[r2SCAN meta-GGA] SrCa3Cd4P6 (Cm): effective mass of electrons = 0.28 m_e
[GLLB-SC] Pt2TeSCl4 (P1): effective mass of electrons = 0.86 m_e
[r2SCAN+D4] InGa3Se3S (Pm): effective mass of electrons = 0.17 m_e
[r2SCAN meta-GGA] SnPt3S8 (P2/m): effective mass of electrons = 0.51 m_e
[GGA-PBEsol] MgTe (F-43m): effective mass of electrons = 0.16 m_e
[r2SCAN meta-GGA] ScSiSe3 (R-3), isolated sheet, 2-layer-thick film: effective mass of electrons = 0.61 m_e
[rVV10] MnPd2O6 (P-31m), isolated sheet, 2-layer-thick film: effective mass of electrons = 0.81 m_e
[HSE06 hybrid DFT] FrScSe2 (P63/mmc): effective mass of electrons = 0.50 m_e
[r2SCAN meta-GGA] MgCdHg3S5 (R3m): effective mass of electrons = 0.08 m_e
[DFT-LDA] Cd4ZnS4Se (R3m): effective mass of electrons = 0.08 m_e
[GGA-PBEsol] CuAgAl2STe3 (P1): effective mass of electrons = 0.14 m_e
[r2SCAN meta-GGA] Mg2Cd3Se2Te3 (Imm2): effective mass of electrons = 0.15 m_e
[MS1] In2Ga2AlN5 (C2): effective mass of electrons = 0.13 m_e
[HSE06+D3] ScSe2 (P-1), isolated sheet, 1-layer slab: effective mass of electrons = 0.82 m_e
[HSE06 hybrid DFT] Sn3Ge3N8 (Imm2): effective mass of electrons = 0.17 m_e
[r2SCAN meta-GGA] MgCd3Zn2Te3Se3 (Cm): effective mass of electrons = 0.12 m_e
[GGA-PBEsol] InAl4N5 (I-4): effective mass of electrons = 0.26 m_e
[v2-sregTM] Po2SO3 (Pn-3m): effective mass of electrons = 0.14 m_e
[PBEsol+D3(BJ)] Cs2BaCd2Te4 (C2/m): effective mass of electrons = 0.20 m_e
[r2SCAN+rVV10] LaPtI (P-3m1): effective mass of electrons = 1.36 m_e
[GGA-PBEsol] Cd4ZnHgS6 (Cm): effective mass of electrons = 0.10 m_e
[TASK] LiCrBr4 (P2/m): effective mass of electrons = 1.30 m_e
[PBEsol+U] Cu2HgSiSSe3 (Cm): effective mass of electrons = 0.09 m_e
[DFT-LDA] KRbSn2S2O (C2/m): effective mass of electrons = 0.21 m_e
[MS-PBEl] La2SeF2Cl2 (R-3m), isolated sheet, 1-layer slab: effective mass of electrons = 0.83 m_e
[r2SCAN+rVV10] RbCl2F (P4/mmm): effective mass of electrons = 0.53 m_e
[GGA-PBEsol] Ca6SeTe5 (C2/m) (remark: doubtful): effective mass of electrons = 0.34 m_e
[HSE06 hybrid DFT] Cs2SnBr4I2 (I4/mmm): effective mass of electrons = 0.40 m_e
[AM05] BaCaAuO2Cl (P2/m): effective mass of electrons = 0.65 m_e
[rev-vdW-DF2] YAgSSe (R-3m): effective mass of electrons = 0.28 m_e
[GGA-PBEsol] BiSbTe3, isolated sheet: effective mass of electrons = 0.09 m_e
[PBEsol+D3(BJ)] Cs2KRbMg2Cd2Sb4 (Fmm2) (remark: doubtful: the gap is so narrow that the bands may be inverted): effective mass of electrons = 0.16 m_e